Computed values

Crystal & Space group & Functional & Result \\
\hline
AuGeAs2 & I-42d & r2SCAN & ⟨V$_{Bader}$⟩(Au) 26.5 Å3; ⟨V$_{Bader}$⟩(Ge) 20.2 Å3; ⟨V$_{Bader}$⟩(As) 24.1 Å3 \\
orthorhombic palladium gold phosphide (Pd$_{5}$AuP$_{2}$) & Immm & r2SCAN & ⟨V$_{Bader}$⟩(Pd) 15.7 Å3; ⟨V$_{Bader}$⟩(Au) 20.8 Å3; ⟨V$_{Bader}$⟩(P) 12.7 Å3 \\